Simulation summary

dissociative electron capture by AsH₂(NCO) in the gas phase giving AsH₂ + NCO⁻ | ωB97M-V//ωB97X-D3(BJ) (remark: not checked against measurements) | thermochemical threshold energy at 0 K -0.34 eV
dissociative attachment process e + GeOF → O⁻ + GeF in the gas phase | CCSD(T)//ωB97X-D3(BJ) (remark: not checked against measurements) | thermochemical threshold energy at 0 K 2.64 eV